Calculated properties

Formula; Space group; System; Theory; Total spin moment per cell [Bohr magnetons]; Maximum atom-resolved spin moment [Bohr magnetons]
WFePd6; P4/mmm; Cu substituting for Fe, 1 in 4; HSEsol; 14.01; 3.910
Fr4AuBr3; Cmmm; neutral Au vacancy, 32-atom cell; DFT (PBEsol); 1; 0.021